Computed values

CSi<sub>2</sub>O<sub>6</sub> [C2] by PBEsol → lattice constant a 7.565 Å, lattice constant b 4.836 Å, lattice constant c 5.086 Å
bismuth selenide (Bi<sub>3</sub>Se<sub>4</sub>), tellurium incorporated on the selenium sublattice (TeSe) (6-fold site) in a sheet, 1 in 16 by PBE → lattice constant a 4.356 Å, height between the outermost atoms 10.35 Å, mean distance from the doped site to its 6 nearest neighbours 3.211 Å, change in area per atom 0.598 %
MgZnTe2 [P3m1], In substituting for Zn, under -0.8% of biaxial strain in the (0001) plane, 25% In by PBEsol → lattice constant a 4.365 Å, lattice constant c 7.528 Å, mean distance from the doped site to its 4 nearest neighbours 2.905 Å, change in volume per atom 2.535 %
SnSiO4 [Cmmm], N substituting for O (3-fold site), 1 in 16 by PBEsol → lattice constant a 6.297 Å, lattice constant b 6.463 Å, lattice constant c 2.959 Å, mean distance from the doped site to its nearest neighbour 1.784 Å, change in volume per atom 0.997 %
HfTiO4 [C2/m] by PBEsol → lattice constant a 12.64 Å, lattice constant b 3.863 Å, lattice constant c 6.738 Å
indium yttrium aluminum nitride (InYAl<sub>2</sub>N<sub>4</sub>) [P3m1] by PBE → lattice constant a 3.396 Å, lattice constant c 11.07 Å
zinc-blende indium bismuthide, cadmium incorporated on the indium sublattice (CdIn), 1 in 16 by PBEsol → lattice constant a 6.688 Å, mean distance from the doped site to its 4 nearest neighbours 2.848 Å, change in volume per atom -0.595 %
antimony telluride (Sb<sub>2</sub>Te<sub>3</sub>) [R-3m] by PBE+D3(BJ) → lattice constant a 4.279 Å, lattice constant c 29.70 Å, density 6.625 g/cm³, mean distance to the nearest neighbour 3.037 Å, mean spacing of the layers 9.900 Å; vs experimental value: a = 4.25, c = 30.4 Å (tellurantimony, tellurobismuthite type), density = 6.52 g/cm³
Al<sub>7</sub>P<sub>2</sub>As<sub>5</sub> [R3m], tin incorporated on the arsenic sublattice (SnAs) (site 4 of 5), 1 in 15 by r2SCAN → lattice constant a 3.984 Å, lattice constant c 68.79 Å, mean distance from the doped site to its 4 nearest neighbours 2.611 Å, change in volume per atom 1.404 %
TiPI [P3m1], sulfur incorporated on the phosphorus sublattice (SP), 1 in 9 by PBE+D3(BJ) → lattice constant a 3.651 Å, lattice constant c 5.973 Å, mean distance from the doped site to its 3 nearest neighbours 2.424 Å, change in volume per atom 0.369 %
ordered PbS<sub>0.5</sub>Se<sub>0.5</sub> [R-3m] by PBE → lattice constant a 4.316 Å, lattice constant c 21.14 Å
ordered Cd<sub>0.5</sub>Zn<sub>0.5</sub>S<sub>0.2</sub>Te<sub>0.8</sub> [P1] by PBEsol → lattice constant a 4.335 Å, lattice constant b 7.538 Å, lattice constant c 17.93 Å